Computed values

Within GGA-PBEsol, hcp Os(10-10) (9.4 Å film) is found to have a workfunction of 5.14 eV. When it is measured, the work function is 5.34 eV (single crystal, (10-10) face). monoclinic ordered Cs0.2K0.8(010) in #12 (11.0 Å film) was studied in DFT-LDA, where its workfunction equals 2.44 eV.